When ordered In<sub>2.5</sub>Ga<sub>0.5</sub>AsN<sub>2</sub> [Cm] is calculated with LDA (remark: doubtful: it includes the strain energy of another functional's geometry), the ΔH<sub>mix</sub> relative to In<sub>5</sub>GaAs<sub>6</sub> (Cm) and In<sub>5</sub>GaN<sub>6</sub> (Cm) is 118.8 meV atom⁻¹.